Computed values

Calculations on the reaction Hf-O + HCl → Hf-Cl + H-O of one molecule with one Hf-O bond in HfO2 (amorphous) (final state of the reaction at one typical site: 2.1 Å bond, attacked Hf with 7 O neighbors, leaving O with 3 Hf neighbors, angles to the bond 110° and 118°) with r2SCAN+rVV10 (remark: a learned potential made the glass; other bonds change too; the molecule falls apart with no barrier; the attacked bond doesn't fully break) yield a Hf–O distance (attacked atom to leaving atom) of 2.30 Å, an internuclear distance r between the attacked hafnium and the chlorine of the attacking molecule of 2.75 Å, a separation of the migrating hydrogen from the molecule-derived chlorine of 4.03 Å and a separation between the departing oxygen and the hydrogen being transferred of 0.98 Å.
With r2SCAN+rVV10, we obtain for the reaction Hf-O + H2O → Hf-OH + H-O of one molecule with one Hf-O bond in amorphous HfSiO4 (at one 1.87 Å bond picked for a low product, with the attacked Hf bonded to 6 O, and the leaving O to 2 Hf at an angle of 149° to the bond, in the product) (remark: a learned potential made the glass; other bonds change too; the molecule splits at another bond first; the attacked bond doesn't fully break) a Hf–O distance (attacked atom to leaving atom) of 2.11 Å, an internuclear distance r between the attacked hafnium and the oxygen of the attacking molecule of 1.99 Å, a separation of the migrating hydrogen from the molecule-derived oxygen of 3.47 Å and a separation between the departing oxygen and the hydrogen being transferred of 0.97 Å.